First-principles data

rev-vdW-DF2 run on SiH2C(CH3)(NCH3)2 on the Ni/Si-terminated NiSi(010) surface (b < a < c setting) finished: shortest N-Si distance (adsorbate N, surface Si) = 1.76 Å, shortest Si-Ni distance (adsorbate Si, surface Ni) = 2.28 Å, shortest H-Ni distance (adsorbate H, surface Ni) = 1.67 Å, longest C–N bond in the adsorbed species = 1.49 Å, carbon–carbon bond length in the adsorbate = 1.54 Å, C–Si bond distance in the adsorbate = 1.95 Å